Calculated properties

With LAK + Landauer transport, we obtain for the 51° (7 -1 2)/(5 -3 -2) asymmetric grain boundary in FeB-type TiSi (remark: the same calculation in r2SCAN missed its lab check on pure metals' clean boundaries; a lower structure may exist) an areal resistance of 6.17 fΩ m², an average electron reflection coefficient, incident from the (7 -1 2) grain of 59.2 %, an average electron reflection coefficient, incident from the (5 -3 -2) grain of 59.4 % and a specific Landauer conductance (per unit area) of 0.09611 ×10¹⁵ S/m².